Computed values

compound, case, theory, remark, result
reaction Al(CH3)2(Cp)* → Al(CH3)2* + (Cp)* on Al-terminated Ni2Al3(10-11), -, r2SCAN+rVV10//rev-vdW-DF2, the same calculation in rev-vdW-DF2 missed its lab check, apparent activation energy relative to the gas-phase reactant -1.80 eV
amorphous InGaZnO4 with 6.9 OH per nm², "band of the Ga-O stretch of OH bonded to Ga (the higher in wavenumber of 2 such; one mode per cell) at the reacting site before the step O-ZrCl3* + H2O → O-ZrCl2(OH)* + HCl (earlier: ZrCl4 binds at O-H and loses Cl as HCl), 1.2 nm² cell", GGA-PBEsol, "not checked against measurements; one small patch, and a learned potential made the glass; other bonds also changed, which the equation doesn't show; rough, from few k-points", "infrared intensity per cell, sum of the two in-plane polarizations 110 km/mol"